When In2PAs in P-4m2 is calculated with PBEsol (remark: without LO-TO splitting), the highest Γ-point phonon frequency is 295 1/cm. Experiment gives unstrained AlP (F-43m) a zone-centre TO phonon of 54.6 meV, or 440 cm⁻¹ (300 K). When zincblende aluminium phosphide (+1% biaxial strain in the (110) plane, other dimensions held) is calculated with PBEsol (remark: without LO-TO splitting), the highest Γ-point phonon frequency is 425 1/cm. When ordered AlP0.25As0.5Sb0.25 in R3m (+1% uniaxial strain along [0001], other dimensions held) is calculated with PBEsol (remark: without LO-TO splitting), the highest Γ-point phonon frequency is 415 1/cm. We ran PET-OMAD-S+D3(BJ) (machine-learned potential) on RbCdSb in P4/nmm (-1.2% biaxial strain in the (001) plane) (remark: without LO-TO splitting) and found that its highest Γ-point phonon frequency is 153 1/cm. We ran PET-MAD-S 1.6 (machine-learned potential) on GeSb2S4 in I-4m2 (remark: without LO-TO splitting) and found that its highest Γ-point phonon frequency is 228 1/cm. We ran PBEsol on zinc silicon nitride (ZnSiN2) in P3m1 (-0.8% uniaxial strain along [1-100]) (remark: without LO-TO splitting) and found that its highest Γ-point phonon frequency is 1003 1/cm. We ran PET-OMAD-S (machine-learned potential) on LiLaPbP2 in Pmmm (remark: without LO-TO splitting) and found that its highest Γ-point phonon frequency is 342 1/cm. We ran PBE on WC-type molybdenum monocarbide (+1% uniaxial strain along [0001]) (remark: without LO-TO splitting) and found that its highest Γ-point phonon frequency is 582 1/cm. We ran MACE-MPA-0 (machine-learned potential) on CrNbN2 in R-3m (remark: without LO-TO splitting) and found that its highest Γ-point phonon frequency is 481 1/cm. When TiMo in Pm-3m (on the lattice of WMo) is calculated with SevenNet-0 (machine-learned potential) (remark: without LO-TO splitting), the highest Γ-point phonon frequency is 143 1/cm. We ran SevenNet-0 (machine-learned potential) on Sn3STe2 in P-3m1 (+2% uniaxial strain along [0001]) (remark: without LO-TO splitting) and found that its highest Γ-point phonon frequency is 184 1/cm. When rocksalt yttrium monosulfide (on the lattice of ErS) is calculated with MACE-MPA-0 (machine-learned potential) (remark: without LO-TO splitting), the highest Γ-point phonon frequency is 265 1/cm. When Cu3Au-type TiPt3 is calculated with AM05 (remark: doubtful: the differences between the cells may be largely numerical noise or rounding; without LO-TO splitting), the highest Γ-point phonon frequency is 194 1/cm. When PtAgPb in Imma is calculated with PET-OMAD-S (machine-learned potential) (remark: doubtful: it relaxed to a cell whose proportions differ from the given one's by over 8%; without LO-TO splitting), the highest Γ-point phonon frequency is 221 1/cm. When GaAlN2 in R3m (+1% biaxial strain in the (0001) plane) is calculated with PET-MAD-S 1.6 (machine-learned potential) (remark: without LO-TO splitting), the highest Γ-point phonon frequency is 715 1/cm. We ran PET-MAD-S 1.6 (machine-learned potential) on Ge2SnSe2Te in Imm2 (remark: without LO-TO splitting) and found that its highest Γ-point phonon frequency is 180 1/cm.